According to SCAN+rVV10, the AcAt3(0001) surface (P63/m) (7.4-Å-thick slab) has an electron affinity of 3.37 eV.

According to DFT-r2SCAN, the (100) surface of BaSrMg2Bi4 (I4mm) (4.6 Å film) has an electron affinity of 3.64 eV.

According to r2SCAN+rVV10+SOC, the (10-10) surface of Rb2KRhCl6 (P-3m1) (12.1 Å film) has an electron affinity of 3.33 eV.

At the rVV10 level, a two-dimensional (2D) nanosheet of ordered MoS0.5Se0.5Te (Cm) (4 layers thick) (remark: doubtful) shows an electron affinity of 4.61 eV.

According to WC, the ordered Mg0.25Cd0.5Hg0.25Te(11-20) surface (R3m) (6.9-Å-thick slab) has an electron affinity of 3.65 eV.

According to DFT-HSE06, the K5H3F2(010) surface (C2/m) (7.7-Å-thick slab) has an electron affinity of 0.73 eV.

According to DFT-r2SCAN, a two-dimensional (2D) nanosheet of HfPt4S4Se6 (C2/m) (2 layers thick) has an electron affinity of 4.80 eV.

At the DFT-HSE06 level, the Ag2TlAsS4(010) surface (I222) (6.8-Å-thick slab) shows an electron affinity of 3.35 eV.

At the DFT-PBEsol level, the (010) surface of Cd2ZnSeTe2 (Cmc21) (7.6 Å film) shows an electron affinity of 3.94 eV.

At the DFT-PBEsol level, the Sr2Zn3O5(010) surface (Immm) (6.3-Å-thick slab) shows an electron affinity of 3.13 eV.

According to DFT-PBEsol, the (11-20) surface of MgCN2 (R-3m) (8.2 Å film) has an electron affinity of 1.83 eV.

According to optB88-vdW, a two-dimensional (2D) nanosheet of ordered W0.5Mo0.5STe (P2/m) (3 layers thick) (remark: doubtful) has an electron affinity of 3.46 eV.

At the optPBE-vdW level, the RbSb2Se4(110) surface (P-1) (10.6-Å-thick slab) shows an electron affinity of 3.39 eV.

At the DFT-r2SCAN level, a two-dimensional (2D) nanosheet of ordered In0.875Ga0.125Se0.625S0.375 (remark: doubtful) shows an electron affinity of 4.24 eV.

According to DFT-r2SCAN, a neutral S monovacancy (V(S)) (next to 1 Cr and 2 In) in a sheet of InCrS3 (supercell of 20 atoms) (remark: doubtful) has an electron affinity of 5.43 eV.

At the MS0 level, the In2CrTeO8(010) surface (Cmmm) (3.4-Å-thick slab) shows an electron affinity of 5.85 eV.

According to DFT-HSE06, the Sr2PtH6(110) surface (Cmce) (7.7-Å-thick slab) has an electron affinity of 1.55 eV.

According to DFT-HSE06, the ordered Mg0.4Zn0.6S0.8Se0.2(100) surface (I-4m2) (7.8-Å-thick slab) has an electron affinity of 3.18 eV.

At the DFT-r2SCAN level, the lithium zirconium oxide(010) surface (Cmmm) (14.2-Å-thick slab) (remark: doubtful: the cell isn't fully relaxed) shows an electron affinity of 2.06 eV.

At the HSE03+SOC level, the (110) surface of CsLiPbSe2 (C2/m) (8.6 Å film) shows an electron affinity of 2.02 eV.

At the DFT-r2SCAN level, the FrRb2Br3(10-10) surface (P-3m1) (12.8-Å-thick slab) shows an electron affinity of 1.48 eV.

At the HISS level, a neutral Se monovacancy (V(Se)) (6-fold site) in a sheet of Bi2SSe2 (supercell of 35 atoms) (remark: doubtful) shows an electron affinity of 5.17 eV.

According to DFT-PBEsol, the (11-20) surface of MgHgZn2Te4 (P3m1) (11.0 Å film) has an electron affinity of 3.78 eV.

According to DFT (LDA), the NaTaN2(110) surface (I-42d) (7.5-Å-thick slab) has an electron affinity of 3.26 eV.